DFT results

Within r²SCAN ΔSCF on r²SCAN+rVV10 geometries, a surface Hf atom (bonded to 6 O, and to N of the adsorbate; 3.1 Å below the adsorbate-free surface's top heavy atom) beside intact adsorbed benzotriazole on amorphous HfO<sub>2</sub> bearing 6.7 OH groups per square nanometer (coverage 0.84 × 10¹⁴ cm⁻²) (remark: its lab check passed, but had no case like this; one small patch, and a learned potential made the glass; its calibration, in a metal, may not carry over; less sure for a transition metal in a compound) is found to have a Hf 4f7/2 BE (vs. E<sub>vac</sub> of the adsorbate-free surface, one-point calibration to experiment) of 20.84 eV.